{"compound": "C8H8Br2O6", "space_group": "P21/c", "method": "r2SCAN+rVV10", "energy above the hull (EAH) [meV/atom]": 161, "cohesion energy [eV/atom]": 4.77, "density ρ [g/cm^3]": 2.30}
{"compound": "Mg3Pt12Ge", "space_group": "P4/mmm", "method": "DFT (r2SCAN)", "L* (CIELAB colour)": 84, "colour parameter a*": -1, "CIE 1976 b* coordinate": 4, "chroma in the CIE L*a*b* colour space": 4}